Simulation summary

MoO6PbTi (P3, no. 143) was studied in r2SCAN, where its ΔEf equals -2.37 eV per atom. Within r2SCAN, CaLi2P2Sr (P-3m1, no. 164) is found to have a ΔEf of -1.17 eV per atom. Within r2SCAN+rVV10, HgIn2PbTe4 (I222, no. 23) is found to have a ΔEf of -0.29 eV per atom. B2CaHfO6 (R-3c, no. 167) was studied in PBE, where its ΔEf equals -2.94 eV per atom. Au2CuH3Ho3Mg3 (P-62m, no. 189) was studied in r2SCAN, where its ΔEf equals -0.48 eV per atom. Cu2Li10O7 (I-4m2, no. 119) was studied in r2SCAN, where its ΔEf equals -1.68 eV per atom. GaLa2MnO6 (P2_1/c, no. 14) was studied in PBE, where its ΔEf equals -2.61 eV per atom. BMnV (P-62m, no. 189) was studied in PBE, where its ΔEf equals -0.61 eV per atom. Within r2SCAN, CuO6Si2Sr (P-1, no. 2) is found to have a ΔEf of -2.64 eV per atom. Within PBE, LiAgAl2S4 (Pc) is found to have a ΔEf of -1.03 eV per atom. Ag2NiS4Sn (I-42m, no. 121) was studied in r2SCAN, where its ΔEf equals -0.30 eV per atom. F8H6Mg (P-3, no. 147) was studied in r2SCAN+rVV10, where its ΔEf equals -2.10 eV per atom. Within r2SCAN+U, Ac2NiMnO6 (I4/m) is found to have a ΔEf of -2.84 eV per atom. C2O6RbTi (R-3m, no. 166) was studied in r2SCAN+rVV10, where its ΔEf equals -2.09 eV per atom. Within r2SCAN, Al9Co3Er2 (Cmcm, no. 63) is found to have a ΔEf of -0.54 eV per atom. Within r2SCAN, Na4NiO4 (P-1, no. 2) is found to have a ΔEf of -1.35 eV per atom. CsF6KV2 (P6_3/mmc, no. 194) was studied in r2SCAN+U, where its ΔEf equals -3.03 eV per atom. Within r2SCAN+U, Fe8MgMn3O16 (R3m, no. 160) is found to have a ΔEf of -1.89 eV per atom. CuLuOSe (P4/nmm, no. 129) was studied in HSE06, where its ΔEf equals -2.09 eV per atom. LaPtSb (P4/nmm, no. 129) was studied in PBE, where its ΔEf equals -0.97 eV per atom. GeMnO2 (C2/c, no. 15) was studied in r2SCAN+U, where its ΔEf equals -1.53 eV per atom. Within r2SCAN, O6ThZr2 (P-31m, no. 162) is found to have a ΔEf of -3.77 eV per atom. CaZrNi2Sb2 (I-42d) was studied in PBE, where its ΔEf equals -0.73 eV per atom. Within r2SCAN, TlLaOSe (P-3m1) is found to have a ΔEf of -2.27 eV per atom. BaAgSb (P63/mmc) was studied in r2SCAN, where its ΔEf equals -0.93 eV per atom. Within PBE, NpB6 (neptunium hexaboride) (Pm-3m, no. 221) is found to have a ΔEf of -0.30 eV per atom. Within PBE, Cs3Rh8Te8 (C2/m, no. 12) is found to have a ΔEf of -0.42 eV per atom. Within r2SCAN+U, MgMoO3(SeO3) (P21) is found to have a ΔEf of -1.81 eV per atom. Within HSEsol, I4KLu (P2/c, no. 13) is found to have a ΔEf of -1.53 eV per atom. In the lab, ZnSO4·H2O (C2/c) shows a formation enthalpy of -310.6 kcal/mol for ZnSO4(H2O) (298 K). gunningite (ZnSO4·H2O) was studied in r2SCAN, where its ΔEf equals -1.43 eV per atom. CsB2F7 (P1) was studied in PBE, where its ΔEf equals -2.94 eV per atom. Within PBE, Na4WO5 (P-1) is found to have a ΔEf of -1.97 eV per atom.